With DFT-r2SCAN, we obtain for SmCoGa<sub>4</sub> (space group No. 63) a Co–Ga nearest-neighbor distance of 2.30 Å, a minimum Ga–Ga interatomic distance of 2.54 Å and a Sm–Ga nearest-neighbor distance of 3.01 Å.
Calculations on Ba4ScRu3O12 (space group R-3m) with DFT-r2SCAN yield a Ru–O nearest-neighbor distance of 1.94 Å, a Sc–O nearest-neighbor distance of 2.09 Å and a Ba–O nearest-neighbor distance of 2.84 Å.